Simulation summary

Formula, System, Theory, Remark, Intrinsic coercive field from the path's steepest slope (forward) [MV/cm], Intrinsic coercive field from the path's steepest slope (backward) [MV/cm]
Y-doped wurtzite Al0.67Sc0.33N with Y on 16.7% of cation sites, "film orientation (0001), biaxial strain -1%, one Al24Sc16Y8N48 SQS, switching path: uniform, via layered hexagonal", r2SCAN+rVV10, this method missed its lab check; real films switch at far lower fields, 20.8, 21.2
wurtzite ZnO with 16.7% Li and 16.7% In on the cation sublattice, "zero stress, single Zn32Li8In8O48 SQS, homogeneous polarization switching via the nonpolar h-BN-like phase", LDA, the same calculation in r2SCAN+rVV10 missed its lab check; real films switch at far lower fields, 9.1, 8.0
O-deficient orthorhombic Pca2_1 Hf0.5Zr0.5O2 with uncompensated vacancies on 1.56% of the O sites, "(111) thin film, in-plane biaxial strain 0%, one Hf16Zr16O63 quasirandom supercell, homogeneous ferroelectric switching along the Pbcm path in which O²⁻ penetrates the cation planes", PBEsol, the same calculation in r2SCAN+rVV10 missed its lab check; real films switch at far lower fields, 15.7, 16.2
polar orthorhombic (Pca21) Hf0.5Zr0.5O2 with La on 3.12% of the cation sites and F on 1.56% of the anion sites, "mechanically free, single SQS configuration Zr16Hf15LaO63F, uniform polarization flip, spacer layers turn polar and polar layers turn into spacers", r2SCAN+rVV10, this method missed its lab check; another path to the same state is lower; real films switch at far lower fields, 15.2, 13.1